First-principles data

compound & space group & method & heat of formation [eV per atom] \\
\hline
Fe3Ir3Ga2 & R-3m & r²SCAN & -0.31 \\
Th9Fe2As8 & R-3m & GGA-PBE & -1.17 \\
α-V3S & - & GGA-PBE & -0.55 \\
WF3 & Fd-3m & r2SCAN+U+rVV10 & -2.44 \\
LaBiO2Te & P3m1, No. 156 & r2SCAN+D4 & -2.05 \\
Y2Co2I & P63/mmc, No. 194 & r²SCAN & -0.59 \\
CoCrI4 & P21212, No. 18 & r2SCAN+U+rVV10 & -0.37 \\
Bi2Th3O7Se2 & P-3m1, No. 164 & r2SCAN+rVV10 & -2.98 \\